Computed values

r²SCAN gives GaMoNbC in P6_3mc (spin-orbit: if heavy) an Allen-Dynes logarithmic average frequency ω_ln (r2SCAN, any SOC correction included) of 24.0 meV, a r2SCAN London penetration depth λ_L in the clean limit, including any SOC correction of 58 nm, a coherence length ξ of the defect-free superconductor from r2SCAN, with any correction for spin-orbit interaction of 41 nm, a r2SCAN Fermi-surface spread of the superconducting gap Δ_k, including any spin-orbit correction of 57 % and a product λ⟨ω²⟩ of EPC constant and mean square phonon frequency in r2SCAN, with any SOC correction of 1071 meV².
r²SCAN predicts that hcp Mg in P63/mmc (spin-orbit: if heavy) has an Allen-Dynes logarithmic average frequency ω_ln (r2SCAN, any SOC correction included) of 21.0 meV and a product λ⟨ω²⟩ of EPC constant and mean square phonon frequency in r2SCAN, with any SOC correction of 133 meV².